evGW0@r²SCAN gives the point defect Sn_Ca in lime (CaO) (1 out of 16) a calculated largest gap near E_F of 3.958 eV and a calculated ε(lowest unoccupied) − ε(highest occupied) of 3.958 eV. Measurements on undoped CaO (NaCl type, Fm-3m) find a band gap of 7.0 eV (approximate value).